Computed values

Si(110), with one H on each top Si atom versus amorphous SiO2 with 4.1 OH per nm², initial uptake of SiH4 with no inhibitor, precursor at 10 Pa by transition-state theory on r²SCAN+rVV10 (no better than guessing on published processes) (remark: this method missed its lab check on sticking probabilities; first steps on ideal surfaces, not a film's selectivity; one patch of a glass that a learned potential made; the slab has a lower form; this approach missed its lab check on selectivity; uptake on H-terminated Si(110) may be too low) => log10 of the uptake rate on H-terminated Si(110) over that on SiO2 (400 °C) -8.3, log10 of the uptake rate on H-terminated Si(110) over that on SiO2 (500 °C) -7.0, log10 of the uptake rate on H-terminated Si(110) over that on SiO2 (600 °C) -6.0